r2SCAN with a full core hole run on low-density amorphous InGaZnO4 (5.24 g/cm³), O atom (neighbours Ga at 2.00 Å (which has 5 O), Zn at 2.03 Å (5 O), Zn at 2.08 Å (4 O), In at 2.10 Å (4 O); 2.91 Å from the defect) at an O vacancy (charge +2; the missing O was bonded to 1 In, 1 Ga and 1 Zn; nearest metals In at 2.6 Å, Zn at 2.9 Å and Zn at 3.4 Å), spectral broadening 1 eV, measured ZnO peak used as the energy calibration standard (remark: not checked against measurements; a learned potential made the glass; includes a lasting rearrangement of the glass) finished: X-ray absorption cross-section σ at O K-edge peak 1 of 2 = 0.36 Mb, maximum cross-section σ_max of O K-edge absorption peak 2 of 2 = 0.96 Mb